DFT results

| Crystal | Symmetry | Case | Theory | Remark | Result |
|---|---|---|---|---|---|
| Heusler Co2FeGe | Fm-3m | - | DFT-PBE | doubtful | D(E) averaged from about 0.2 eV below to about 0.2 eV above EF 0.725 states/eV per atom; spin polarization near EF -47.19 % |
| WC | R3m | -3.6% biaxial strain in the (0001) plane, other dimensions held | vdW-DF-C09 | - | D(E) averaged from about 0.2 eV below to about 0.2 eV above EF 0.366 states/eV per atom; average band velocity magnitude at EF 4.772 10⁵ m/s; E_strained − E_unstrained 80.95 meV atom⁻¹; mean in-plane stress (negative in compression) -38.03 GPa |